We ran r2SCAN+rVV10 on Bi substituting for S (next to 3 Nb) in HfNbS4 (space group P-3m1) (25% Bi) and found that its density of states within about 0.4 eV of the Fermi level is 0.393 states/eV per atom.

We ran PBE+D3(BJ) on AgCd (space group R-3m, #166) and found that its density of states within about 0.4 eV of the Fermi level is 0.251 states/eV per atom.